First-principles data

When an interstitial S atom in CuAl2 [#140] is calculated with r2SCAN (remark: not checked against measurements), the E_f − E_f,min for S sites, Cu-rich limit bounded by zero native defect formation energy is 0.27 eV, the E_f − E_f,min for S sites, Al-rich limit bounded by zero native defect formation energy is 0.00 eV and the ΔE_f relative to the most stable S site (midpoint chemical potentials) is 0.05 eV.
We ran PBEsol on off-center substitutional S at the Co site in CoSi [#198] (remark: not checked against measurements) and found that its E_f − E_f,min for S sites, Co-rich limit bounded by zero native defect formation energy is 4.87 eV, its E_f − E_f,min for S sites, Si-rich limit bounded by zero native defect formation energy is 0.80 eV and its ΔE_f relative to the most stable S site (midpoint chemical potentials) is 2.83 eV.
We ran RPBE on an interstitial S atom in Al3Sc [#221] (remark: not checked against measurements; a host atom left its site as it relaxed; may not be converged with the cell's size) and found that its E_f − E_f,min for S sites, Al-rich limit bounded by zero native defect formation energy is 1.62 eV, its E_f − E_f,min for S sites, Sc-rich limit bounded by zero native defect formation energy is 1.96 eV and its ΔE_f relative to the most stable S site (midpoint chemical potentials) is 1.59 eV.
When an interstitial S atom in MoSi2 [#139] is calculated with PBEsol (remark: not checked against measurements; a host atom left its site as it relaxed; may not be converged with the cell's size), the E_f − E_f,min for S sites, Mo-rich limit bounded by zero native defect formation energy is 6.47 eV, the E_f − E_f,min for S sites, Si-rich limit bounded by zero native defect formation energy is 4.69 eV and the ΔE_f relative to the most stable S site (midpoint chemical potentials) is 5.04 eV.